At the r2SCAN level, the (11-20) SnAuNiSb surface (P3m1) (4.1 Å film) shows an average nearest-neighbor distance ⟨dNN⟩ of 2.529 Å, a film thickness measured between the outermost atomic centers of 2.760 Å and a minimum nearest-neighbour distance of 2.468 Å. According to BLYP, Na substituting for Sr (4-fold site) in SrHfO3 (Cmcm) (12.5% Na) has a calculated width of the largest electronic gap close to EF of 4.155 eV and a calculated highest occupied to lowest unoccupied eigenvalue gap of 0.000 eV. As measured, undoped SrHfO3 (cubic perovskite, Pm-3m) has a band gap of 6.1 eV. According to SevenNet-l3i5 (machine-learned potential), CaBiSbO4 (Cm) has a G_Hill of 17.01 GPa, an E_VRH of 44.12 GPa, a maximum phonon frequency at Γ (simulation cell) of 521.1 cm^-1, a CaBi2O4–CaSb2O4 mixing energy (C2/m endmembers as reference) of 11.62 meV/atom, a Poisson's ratio (Hill) of 0.297 and a vL (polycrystal) of 3.156 km s⁻¹. According to BEEF-vdW, the (010) ordered AlAs0.5Sb0.5 surface (R-3m) (9.5 Å film) (remark: doubtful) has a density of electronic states g(E) within roughly 0.2 eV on either side of the Fermi level of 0.387 states/eV per atom. According to r2SCAN, ZrHfCN (I-4m2) has a length of lattice vector a of 4.618 Å, a c-axis length of 9.224 Å, a crystal density of 9.987 g/cm^3, an average nearest-neighbor distance ⟨dNN⟩ of 2.290 Å and a minimum nearest-neighbour distance of 2.282 Å. According to r2SCAN, a neutral Ag vacancy in Ti5AgAl4 (P4/mmm) (40-atom cell) has a mean outward displacement of first-shell atoms from the defect site of -0.003 Å and a largest atomic shift in the host crystal of 0.042 Å. At the HSE06 level, the (11-20) AgBaSi surface (P6_3/mmc) (6.6 Å film) shows a density of electronic states g(E) within roughly 0.2 eV on either side of the Fermi level of 0.502 states/eV per atom. At the GW (G₀W₀@r²SCAN) level, TlRbS (C2/m) shows a calculated direct band gap of 2.594 eV. According to HSE06, the (001) Pt4Sr3Ge2 surface (C2/m) (8.5 Å film) (remark: doubtful: it includes the strain energy of another functional's geometry) has a γ_surf of 0.8 J/m2. At the PBEsol+DMFT level, the (110) Nb2Fe2O7 surface (C2/m) (10.0 Å film) shows a highest long-lived on-site d-electron moment in the paramagnetic (PM) phase of 3.837 μB and a highest instantaneous on-site magnetic moment of the d electrons of 3.861 μB. According to LDA, Nb3V3Mo6Si4 (P1) (remark: doubtful: it includes the strain energy of another functional's geometry) has a formation energy of -0.4 eV atom⁻¹. At the BLYP level, the (001) MnCu4Se4 surface (I-42m) (11.1 Å film) shows a density of electronic states g(E) within roughly 0.2 eV on either side of the Fermi level of 0.443 states/eV per atom, a spin polarization near the Fermi level of 88.70 % and a maximum local spin moment of 3.499 μB.